Simulation summary

According to r2SCAN ΔSCF on r2SCAN+rVV10 geometries, a surface In atom (bonded to 5 O, and to O of the adsorbate; 1.4 Å below the adsorbate-free surface's top heavy atom; one of 2 alike) beside reacted hexafluoroacetylacetone (enol) (split into C5HF6O2 (on In) and H (on O)) on hydroxylated (111) surface of bixbyite-type In$_2$O$_3$ with a bridging OH coverage of 3.4 nm⁻² (areal coverage of 0.56 per square nanometer) (remark: its lab check passed, but had no case like this; other products may be lower) has an indium 3d5/2 core-electron binding energy shift (ΔCEBE) from the same level in the substrate of 0.31 eV, an In 3d5/2 initial-state shift vs. the substrate line of 0.25 eV and an In 3d5/2 final-state shift vs. the substrate line of 0.06 eV. At the r2SCAN ΔSCF on r2SCAN+rVV10 geometries level, a surface In atom (bonded to 3 P, and to S of the adsorbate; 0.5 Å below the adsorbate-free surface's top heavy atom) beside intact adsorbed H2S on clean InP(110) surface (areal coverage of 0.68 per square nanometer) (remark: its lab check passed, but had no case like this) shows an indium 3d5/2 core-electron binding energy shift (ΔCEBE) from the same level in the substrate of 0.08 eV, an In 3d5/2 initial-state shift vs. the substrate line of -0.11 eV and an In 3d5/2 final-state shift vs. the substrate line of 0.19 eV.